Simulation summary

4H-SiC (P6₃mc), substitutional Cl on the C site adjacent to substitutional P on the Si site, 4H polytype, charge -1, spin 1/2, on the hexagonal site of C and the quasi-cubic site of Si, about C1 symmetry, nucleus: Cl with 2 Si at 2.11 to 2.41 Å, part of the defect, 2.41 Å from the atom with the most spin; DD-PBE0 on HSE06 geometries (remark: the isotropic part lacks core polarization); ³⁵Cl isotropic hyperfine coupling constant 27.4 MHz; anisotropic HFCC b for ³⁵Cl (A∥ = a_iso + 2b) 3.03 MHz